1. lone B adatom on Ti-terminated TiN(111) with nothing else adsorbed: rev-vdW-DF2 shortest distance to an Ti atom at the most stable adsorption site 2.14 Å, elevation above the unadsorbed surface's outermost atom at the energetically lowest site 1.36 Å, QTAIM (Bader) charge at the minimum-energy site -1.21 e, size of the adatom's Hirshfeld spin moment at its lowest-energy binding site 0.04 μ_B